DFT results

clean m-HfO2(001), C atom (bonded to 3 H and Al; one of 2 alike) of intact adsorbed AlMe2Cl, coverage 0.95 × 10¹⁴ cm⁻² | PBEsol ΔSCF on r2SCAN+rVV10 geometries (remark: its lab check passed, but had no case like this; the surface is metastable, as it has a lower form; a bond of the surface opens) | C 1s core ionization energy (relative to the vacuum level of the surface with no adsorbate, calibrated using one experimental peak): 288.46 eV
clean CoSi2(111) surface with Si–Co–Si trilayer termination, C atom (bonded to H, 2 C and Zr) of intact adsorbed ZrCp(NMe2)3, coverage 0.91 × 10¹⁴ cm⁻² | r2SCAN ΔSCF on r2SCAN+rVV10 geometries (remark: its lab check passed, but had no case like this; partly dissociated, with a bond stretched by over 18%; a charge-transfer final state, so the main line may lie higher) | BE(C 1s) relative to the Fermi edge with single-line experimental calibration: 283.91 eV
non-crystalline SiO2 carrying 4.1 OH per nm² of surface, C atom (in a molecule with no bond to the surface; bonded to O and 3 C) of intact adsorbed tBuOH, coverage 0.69 × 10¹⁴ cm⁻² | HSE06 ΔSCF on r2SCAN+rVV10 geometries (remark: its lab check passed, but had no case like this; one small patch, and a learned potential made the glass; the surface is metastable, as it has a lower form) | C 1s core ionization energy (relative to the vacuum level of the surface with no adsorbate, calibrated using one experimental peak): 292.41 eV
hydroxylated wurtzite ZnO(0001) (5.6 bridging OH/nm²), C atom (bonded to 3 H and Si; one of 2 alike) of intact adsorbed SiMe2(NMe2)2, coverage 0.92 × 10¹⁴ cm⁻² | PBEsol ΔSCF on r2SCAN+rVV10 geometries (remark: its lab check passed, but had no case like this; the slab has an unscreened polarization field; the slab's own field lowers the top's lines by roughly 0.2 eV against the substrate's; a bond of the surface opens) | C 1s core ionization energy (relative to the vacuum level of the surface with no adsorbate, calibrated using one experimental peak): 287.03 eV
β-Si3N4 (0001) with surface densities of 6.0 nm⁻² for NH2 and 6.0 nm⁻² for NH, C atom (in a molecule with no bond to the surface; bonded to 3 H and C; one of 6 alike) of intact adsorbed Mo(NtBu)2(NMe2)2, coverage 0.67 × 10¹⁴ cm⁻² | r2SCAN ΔSCF on r2SCAN+rVV10 geometries (remark: its lab check passed, but had no case like this) | C 1s core ionization energy (relative to the vacuum level of the surface with no adsorbate, calibrated using one experimental peak): 289.45 eV
hydroxylated monoclinic ZrO2(-111), with 4.5 bridging OH per nm², C atom (bonded to H, 2 C and Ru, and to Zr of the surface) of intact adsorbed Ru(EtCp)2, coverage 0.75 per nm² | HSE06 ΔSCF on r2SCAN+rVV10 geometries (remark: its lab check passed, but had no case like this) | C 1s core ionization energy (relative to the vacuum level of the surface with no adsorbate, calibrated using one experimental peak): 289.28 eV
hydroxylated α-Al2O3(1-102) (4.1 terminal OH/nm², 4.1 bridging OH/nm²), C atom (in C2H6Al; bonded to 3 H and Al, and to Al of the surface) of reacted AlMe3 (split into C2H6Al (on Al and O) and CH3 (on Al)), coverage 0.82 × 10¹⁴ cm⁻² | PBEsol ΔSCF on r2SCAN+rVV10 geometries (remark: its lab check passed, but had no case like this; other products may be lower) | C 1s core ionization energy (relative to the vacuum level of the surface with no adsorbate, calibrated using one experimental peak): 288.83 eV
clean GaAs(110) slab, C atom (in C2H6Al; bonded to 3 H and Al; C-Al 1.97 Å) of the adsorbed product of the step AlMe3 → AlMe2* + Me*, coverage 0.74 × 10¹⁴ cm⁻² | HSE06 ΔSCF on r2SCAN+rVV10 geometries (remark: its lab check passed, but had no case like this; the product may have lower forms) | C 1s core ionization energy (relative to the vacuum level of the surface with no adsorbate, calibrated using one experimental peak): 288.37 eV
adsorbate-free Ru(0001), C atom (in C7H9; bonded to H and 2 C, and to Ru of the surface; one of 4 alike) of the adsorbed product of the step Ru(EtCp)2 → Ru(EtCp)* + EtCp*, coverage 0.99 × 10¹⁴ cm⁻² | RPBE ΔSCF on r2SCAN+rVV10 geometries (remark: its lab check passed, but had no case like this; the product may have lower forms) | BE(C 1s) relative to the Fermi edge with single-line experimental calibration: 284.03 eV
Si(100)-(2×1) with one OH and one H coadsorbed on each dimer in a non-alternating arrangement along the row, C atom (in a molecule with no bond to the surface; bonded to 3 H and N; one of 2 alike) of intact adsorbed HNMe2, coverage 0.85 × 10¹⁴ cm⁻² | PBEsol ΔSCF on r2SCAN+rVV10 geometries (remark: the surface is metastable, as it has a lower form) | C 1s core ionization energy (relative to the vacuum level of the surface with no adsorbate, calibrated using one experimental peak): 290.38 eV
adsorbate-free Ta(110), C atom (in C3H9Si; bonded to 3 H and Si) of reacted SiHMe3 (split into C3H9Si (on Ta) and H (on Ta)), coverage 0.81 × 10¹⁴ cm⁻² | PBEsol ΔSCF on r2SCAN+rVV10 geometries (remark: its lab check passed, but had no case like this; other products may be lower) | BE(C 1s) relative to the Fermi edge with single-line experimental calibration: 283.88 eV
adsorbate-free W(110), C atom (bonded to 3 H and S) of intact adsorbed MeSO3H, coverage 0.88 × 10¹⁴ cm⁻² | RPBE ΔSCF on r2SCAN+rVV10 geometries (remark: its lab check passed, but had no case like this; at best metastable, as a reacted form is lower) | BE(C 1s) relative to the Fermi edge with single-line experimental calibration: 285.84 eV
adsorbate-free Cu(100), C atom (bonded to 2 H and 2 C; one of 2 alike) of intact adsorbed Ru(EtCp)2, coverage 0.99 × 10¹⁴ cm⁻² | r2SCAN ΔSCF on r2SCAN+rVV10 geometries (remark: its lab check passed, but had no case like this; partly dissociated, with a bond stretched by over 18%) | BE(C 1s) relative to the Fermi edge with single-line experimental calibration: 285.16 eV
TiN(111), with a full layer of NH in the places of the next N, C atom (in C2H5Zn; bonded to 3 H and C) of the adsorbed product of the step N-H* + ZnEt2 → N-ZnEt* + C2H6, coverage 1.08 per nm² | r2SCAN ΔSCF on r2SCAN+rVV10 geometries (remark: its lab check passed, but had no case like this; an idealized termination; the product may have lower forms; the hole is probably overscreened in this small cell) | BE(C 1s) relative to the Fermi edge with single-line experimental calibration: 285.87 eV
adsorbate-free Mo(110), C atom (bonded to H and 2 C, and to 2 Mo of the surface; one of 3 alike) of intact adsorbed HfCp(NMe2)3, coverage 0.89 × 10¹⁴ cm⁻² | r2SCAN ΔSCF on r2SCAN+rVV10 geometries (remark: its lab check passed, but had no case like this; partly dissociated, with a bond stretched by over 18%) | BE(C 1s) relative to the Fermi edge with single-line experimental calibration: 284.11 eV
bare C54-TiSi2(001), C atom (bonded to 3 H and Zn, and to Ti of the surface; one of 2 alike) of intact adsorbed ZnMe2, coverage 0.64 per nm² | r2SCAN ΔSCF on r2SCAN+rVV10 geometries (remark: its lab check passed, but had no case like this; the thin slab distorts; the surface is metastable, as it has a lower form) | BE(C 1s) relative to the Fermi edge with single-line experimental calibration: 283.94 eV
clean AlN(10-10) slab, C atom (bonded to 3 H and C; one of 2 alike) of intact adsorbed Ru(EtCp)2, coverage 0.59 × 10¹⁴ cm⁻² | r2SCAN ΔSCF on r2SCAN+rVV10 geometries (remark: its lab check passed, but had no case like this; partly dissociated, with a bond stretched by over 18%) | C 1s core ionization energy (relative to the vacuum level of the surface with no adsorbate, calibrated using one experimental peak): 290.31 eV
hydroxylated anatase TiO2(001) at a terminal OH coverage of 4.7 nm⁻², C atom (bonded to 2 H, O and C) of intact adsorbed EtOH, coverage 0.78 × 10¹⁴ cm⁻² | PBEsol ΔSCF on r2SCAN+rVV10 geometries (remark: the real surface's full reconstruction is left out) | C 1s core ionization energy (relative to the vacuum level of the surface with no adsorbate, calibrated using one experimental peak): 292.22 eV
adsorbate-free Ir(111), C atom (in C4H12N2Ti; bonded to 3 H and N; one of 4 alike) of the adsorbed product of the step Ti(NMe2)3* → Ti(NMe2)2* + NMe2* (earlier: Ti(NMe2)4 dissociates at its bond to NMe2), coverage 0.98 × 10¹⁴ cm⁻² | PBEsol ΔSCF on r2SCAN+rVV10 geometries (remark: its lab check passed, but had no case like this; the product may have lower forms) | BE(C 1s) relative to the Fermi edge with single-line experimental calibration: 285.24 eV